Calculated properties

r²SCAN gives CaCu5-type Fe5Y in No. 191 a density of electronic states at εF of 0.81 per eV per atom.

r2SCAN+rVV10 gives Ba6AsTe2Br3 in No. 12 an average QTAIM atomic volume of Ba of 30.7 Å^3, an average QTAIM atomic volume of As of 47.1 Å^3, an average QTAIM atomic volume of Te of 53.2 Å^3 and an average QTAIM atomic volume of Br of 41.7 Å^3.

r²SCAN gives PtGeS in P213 an average Bader charge of Pt of -0.30 e, an average Bader charge of Ge of 0.88 e and an average Bader charge of S of -0.57 e.

r2SCAN shifted to the HSE06 gap predicts that IrHgRbF6 in No. 149 has a refractive index at 589 nm (E ⊥ c) of 2.19 and an index of refraction along c at a wavelength of 589 nm of 1.55.

r2SCAN+SOC gives Ga3RbCs in No. 139 an energy separation of the spin-split valence bands of 0.00 meV, a valence-band linear Rashba/Dresselhaus spin-splitting coefficient of 0.00 eV Å, a conduction-band spin splitting Δc of 0.00 meV and a spin-splitting coefficient αCB of 0.00 eV Å.

r2SCAN+U predicts that Cu2CoO3 in Pmmn has a principal EFG component Vzz at the Cu site of -6.10 ×10²¹ V/m², an EFG asymmetry parameter η at the Cu site of 0.32, an absolute value of the nuclear quadrupole coupling constant of copper of 32.4 MHz, a Cu NQR frequency ν_NQR (highest line) of 16.5 MHz, a principal EFG component Vzz at the Co site of -8.21 ×10²¹ V/m² and an EFG asymmetry parameter η at the Co site of 0.15.

r²SCAN predicts that Zn3Rh2Ba in No. 63 has a 450 nm reflectance of 49 %, a 550 nm reflectance of 58 %, a 633 nm reflectance of 60 % and a 650 nm reflectance of 60 %.

r²SCAN gives Y8GaSn2 in C2/m an average QTAIM atomic volume of Y of 23.8 Å^3, an average QTAIM atomic volume of Ga of 41.1 Å^3 and an average QTAIM atomic volume of Sn of 43.9 Å^3.

r²SCAN gives Na2SeF6 in P-31m an average Bader charge of Na of 0.91 e, an average Bader charge of Se of 2.37 e and an average Bader charge of F of -0.70 e.

r²SCAN predicts that Cu4LaP3 in No. 123 has an ε″ (interband, 3 eV) of 9.2 and an ε″ (interband, 5 eV) of 9.6.

r2SCAN+rVV10 predicts that HfAgRbTe3 in No. 11 has a first-neighbor distance r(Ag–Te) of 2.78 angstrom, a first-neighbor distance r(Hf–Te) of 2.82 angstrom and a first-neighbor distance r(Rb–Te) of 3.60 angstrom.

r²SCAN predicts that Pd8Mg2P in No. 123 has a volume of 15.1 Å^3/atom.

r²SCAN gives Ta5Ti5Ge6 in No. 38 a real dielectric function ε1(633 nm) of 6.7 and an optical dielectric constant (imaginary part, 633 nm) of 23.

HSE06 gives Ca2ZrVO6 in C2/m a computed band gap Eg of 2.58 eV.

r²SCAN gives CaY5Al3 in P63/mcm a shear modulus of 36.0 GPa, a Young modulus of 88.0 GPa, a Poisson ratio of 0.22, a D_calc of 3.88 g/cm³, a bulk modulus under hydrostatic loading of 52.5 GPa and a universal elastic anisotropy index of 0.15.

r²SCAN predicts that PtV11 in No. 71 has an E_f of -0.19 eV atom⁻¹.

r²SCAN predicts that Ag2Mg5 in No. 72 has a principal EFG component Vzz at the Ag site of -2.69 ×10²¹ V/m² and an EFG asymmetry parameter η at the Ag site of 0.37.

r2SCAN+U predicts that KCo3Fe(PO4)3 in Pnnm has an average QTAIM atomic volume of K of 19.9 Å^3, an average QTAIM atomic volume of Co of 10.0 Å^3, an average QTAIM atomic volume of Fe of 10.0 Å^3, an average QTAIM atomic volume of P of 2.8 Å^3 and an average QTAIM atomic volume of O of 14.6 Å^3.

r²SCAN predicts that Cu2Ni5Sb in No. 139 has an average Bader charge of Ni of -0.08 e, an average Bader charge of Cu of 0.02 e and an average Bader charge of Sb of 0.36 e.

r2SCAN shifted to the HSE06 gap predicts that CrLiO3F in No. 12 has a direct-transition absorption onset at α = 1 × 10⁴ cm⁻¹ of 4.45 eV, a computed E_onset − Eg of 0.19 eV, a direct-transition absorption onset at α = 10 × 10⁴ cm⁻¹ of 4.57 eV, a direct-transition absorption coefficient α(589 nm) of 0.00 per μm and a maximum theoretical PV efficiency for a 0.5-micrometer-thick absorber (direct absorption only) of 0.0 %.

r²SCAN gives Ti8FeNi3 in P4/mmm an E_f of -0.23 eV atom⁻¹.

r²SCAN gives GaNbHfC in No. 164 an E_f of -0.72 eV atom⁻¹.

r2SCAN+rVV10 predicts that MgTl3Cl5 in No. 140 has a number of electrons in occupied 6s states per Tl atom of 1.9, a barycentre of the filled part of the Tl 6s band referenced to the valence band edge Ev of -3.30 eV, a number of electrons in occupied 6p states per Tl atom of 0.8, a number of electrons in occupied 3p states per Cl atom of 5.6 and a barycentre of the filled part of the Cl 3p band referenced to the valence band edge Ev of -2.19 eV.

r²SCAN predicts that Sm3Li4Ge4 in No. 71 has a shear modulus of 50.4 GPa, a Young modulus of 120 GPa, a Poisson ratio of 0.19, a D_calc of 5.93 g/cm³, a bulk modulus under hydrostatic loading of 62.8 GPa and a universal elastic anisotropy index of 0.37.